Computed values

Heusler ScNi₂Sn
functional: PBEsol+DMFT
largest lasting moment of a d shell in the paramagnet: 0.075 μB
largest instantaneous moment of a d shell: 0.965 μB
mass enhancement of the quasiparticles: 1.269

trigonal YPd₂As₂ (P3̄m1), fixed YCu₂As₂ cell
functional: PBEsol+DMFT
largest lasting moment of a d shell in the paramagnet: 0.032 μB
largest instantaneous moment of a d shell: 0.802 μB
mass enhancement of the quasiparticles: 1.026

cubic Ni₃Zn (Pm3̄m), fixed Ni₃Al cell
functional: PBEsol+DMFT
largest lasting moment of a d shell in the paramagnet: 0.224 μB
largest instantaneous moment of a d shell: 0.990 μB
mass enhancement of the quasiparticles: 1.963

orthorhombic LaGdLu₂Co₄Si₄ (Imm2)
functional: PBEsol+DMFT
largest lasting moment of a d shell in the paramagnet: 0.201 μB
largest instantaneous moment of a d shell: 1.393 μB
mass enhancement of the quasiparticles: 1.206

tetragonal Ti₅Pt₃ (P4̄m2)
functional: PBEsol+DMFT
largest lasting moment of a d shell in the paramagnet: 0.159 μB
largest instantaneous moment of a d shell: 1.627 μB
mass enhancement of the quasiparticles: 1.171

trigonal HfNbSe₂Te₂ (P3̄m1)
functional: PBEsol+DMFT
largest lasting moment of a d shell in the paramagnet: 0.318 μB
largest instantaneous moment of a d shell: 1.729 μB
mass enhancement of the quasiparticles: 1.183

rhombohedral TaV₂MoS₆ (R3), at a pressure of 5 GPa
functional: PBEsol+DMFT
largest lasting moment of a d shell in the paramagnet: 1.076 μB
largest instantaneous moment of a d shell: 2.116 μB
mass enhancement of the quasiparticles: 2.041

monoclinic CrAuTe₄ (P2/m)
functional: PBEsol+DMFT
remark: not the ground state
largest lasting moment of a d shell in the paramagnet: 3.447 μB
largest instantaneous moment of a d shell: 3.651 μB

L11 PdAg (R3̄m)
functional: PBEsol+DMFT
largest lasting moment of a d shell in the paramagnet: 0.025 μB
largest instantaneous moment of a d shell: 0.608 μB
mass enhancement of the quasiparticles: 1.046

Gd3TiO (P-4m2), on the lattice of Gd3ZrO
functional: PBEsol+DMFT
largest lasting moment of a d shell in the paramagnet: 0.657 μB
largest instantaneous moment of a d shell: 1.770 μB
mass enhancement of the quasiparticles: 1.324

tetragonal RuAl₅ (P4/mmm)
functional: PBEsol+DMFT
largest lasting moment of a d shell in the paramagnet: 0.038 μB
largest instantaneous moment of a d shell: 1.349 μB
mass enhancement of the quasiparticles: 1.021

tetragonal NaMnSb (P4/nmm)
functional: PBEsol+DMFT
remark: not the ground state
largest lasting moment of a d shell in the paramagnet: 3.896 μB
largest instantaneous moment of a d shell: 3.985 μB

monoclinic TiZn₂Si (C2/m)
functional: PBEsol+DMFT
largest lasting moment of a d shell in the paramagnet: 0.106 μB
largest instantaneous moment of a d shell: 1.694 μB
mass enhancement of the quasiparticles: 1.140

cubic Nb₃Mo₅ (Im3̄m)
functional: PBEsol+DMFT
largest lasting moment of a d shell in the paramagnet: 0.061 μB
largest instantaneous moment of a d shell: 1.764 μB
mass enhancement of the quasiparticles: 1.095

tetragonal CaMo₂O₄ (I4₁/amd), +2.4% uniaxial strain parallel to [100]
functional: PBEsol+DMFT
largest lasting moment of a d shell in the paramagnet: 1.721 μB
largest instantaneous moment of a d shell: 2.219 μB

Mo3Mn3Ir3SiGe2 (Imm2)
functional: PBEsol+DMFT
largest lasting moment of a d shell in the paramagnet: 2.791 μB
largest instantaneous moment of a d shell: 3.110 μB